{"formula": "Ga7P3As4", "sg": "R3m", "xc": "HISS", "theoretical bandgap [eV]": 2.05}
{"formula": "NiPtCo2Mo2", "sg": "P4/mmm, no. 123", "xc": "DFT (r2SCAN)", "minimum optical phonon frequency ω_min at the Γ point (imaginary modes negative) [1/cm]": 81.63}
{"formula": "PbSr2S4", "sg": "P2_1/m, no. 11", "case": "same cell size and shape as Sr2GeS4", "xc": "hybrid DFT (HSE06)", "theoretical lowest direct band-gap energy E_dir [eV]": 1.978}
{"formula": "CuScSe2", "sg": "R-3m, no. 166", "xc": "SCAN", "remark": "doubtful: it includes the strain energy of another functional's geometry", "E_form [eV/atom]": -1.14}
{"formula": "Hg3Se2Te", "sg": "P3m1, no. 156", "xc": "rVV10", "remark": "doubtful: it includes the strain energy of another functional's geometry", "E_form [eV/atom]": -0.06}
{"formula": "Zn2MnBa2P2O2", "sg": "I4/mmm, no. 139", "case": "same cell size and shape as Ba2MnZn2As2O2", "xc": "hybrid DFT (HSE06)", "theoretical bandgap [eV]": 0.00}
{"formula": "AuPtCa2N", "sg": "P4/mmm, no. 123", "xc": "DFT (PBEsol)", "average DOS within approximately ±0.2 eV of the Fermi level [states/eV per atom]": 0.413, "modulus of rigidity (Hill average) [GPa]": 44.15, "VRH Young's modulus [GPa]": 113.3, "elastic stiffness constant C11 [GPa]": 129.3, "elastic stiffness constant C12 [GPa]": 25.88, "elastic stiffness constant C13 [GPa]": 61.64}
{"formula": "LaAcAg2Se4", "sg": "P2/m, no. 10", "xc": "hybrid DFT (HSE06)", "remark": "doubtful", "directional harmonic mean hole mass ⟨1/m_h*⟩⁻¹ [mₑ]": 0.446}
{"formula": "In4PdNi", "sg": "P4/mmm, no. 123", "xc": "DFT (PBEsol)", "average DOS within approximately ±0.2 eV of the Fermi level [states/eV per atom]": 0.425, "directionally averaged bare plasma frequency [eV]": 7.310, "ħω_p,ab [eV]": 7.520, "free-carrier plasma energy in the c direction [eV]": 6.871, "direction-averaged resistivity scaling figure of merit (ρ_0λ) [10⁻¹⁶ Ω m²]": 9.507, "in-plane ρ_0 × λ (⊥ c) [10⁻¹⁶ Ω m²]": 8.997}
{"formula": "Cs3H2F", "sg": "Immm, no. 71", "case": "biaxially strained by -0.75% in the (001) plane", "xc": "PBEsol+D3(BJ)", "theoretical lowest direct band-gap energy E_dir [eV]": 2.616}
{"formula": "Ba2PCl", "sg": "R-3m, no. 166", "xc": "GLLB-SC", "remark": "doubtful", "directional harmonic mean hole mass ⟨1/m_h*⟩⁻¹ [mₑ]": 1.787}
{"formula": "Al2CuMo5", "sg": "P-4m2, no. 115", "xc": "DFT-LDA", "average DOS within approximately ±0.2 eV of the Fermi level [states/eV per atom]": 0.649}
{"formula": "Ti2W5Ta", "sg": "I4/mmm, no. 139", "xc": "DFT (PBEsol)", "bulk modulus B_0 [GPa]": 249}
{"formula": "YSc2N3", "sg": "Cmcm, no. 63", "xc": "PET-OMat-S (machine-learned potential)", "remark": "without LO-TO splitting", "ω_max(Γ) [1/cm]": 568}
{"formula": "GaAlSrB2O7", "sg": "R3, no. 146", "case": "biaxially strained by +3% in the (0001) plane", "xc": "MACE-MPA-0 (machine-learned potential)", "mean atomic volume [A^3/atom]": 15.3}
{"formula": "GaBa2O3Cl", "sg": "P4/nmm, no. 129", "xc": "DFT (PBEsol)", "static dielectric constant κ": 17.0}
{"formula": "Heusler Co2MnSi", "xc": "DFT-LDA", "average DOS within approximately ±0.2 eV of the Fermi level [states/eV per atom]": 0.289, "mean magnitude of the group velocity on the Fermi surface [10⁵ m/s]": 5.307, "spin polarization near E_F [%]": 97.64, "largest atomic spin magnetic moment [μB]": 3.136, "lab value": "ordered moment 3.6 μB (L21, for Mn)"}
{"formula": "FeRuZrGe", "sg": "F-43m, no. 216", "xc": "RPA@r²SCAN", "E_form [eV/atom]": -0.44}
{"formula": "ZnHgSe2", "sg": "Cm, no. 8", "case": "under 1 GPa pressure", "xc": "DFT (PBEsol)", "remark": "without LO-TO splitting", "ω_max(Γ) [1/cm]": 222}
{"formula": "Pb5SrTe6", "sg": "C2/m, no. 12", "case": "under 3 GPa pressure", "xc": "optB88-vdW", "theoretical bandgap [eV]": 0.97}
{"formula": "In5NAs4", "sg": "R3m, no. 160", "xc": "DFT (PBEsol)", "minimum optical phonon frequency ω_min at the Γ point (imaginary modes negative) [1/cm]": 29.33}
{"formula": "MgSe2", "sg": "Pnnm, no. 58", "xc": "HISS+SOC", "theoretical lowest direct band-gap energy E_dir [eV]": 2.677}
{"formula": "Rh2Mn", "sg": "C2/m, no. 12", "xc": "DFT (PBEsol)", "remark": "not the ground state", "magnetic moment per atom [Bohr magnetons per atom]": 0.88}
{"formula": "zinc-blende MgSe", "sg": "F-43m, no. 216", "case": "biaxially strained by +1.2% in the (001) plane", "xc": "DFT (r2SCAN)", "remark": "without LO-TO splitting", "ω_max(Γ) [1/cm]": 273}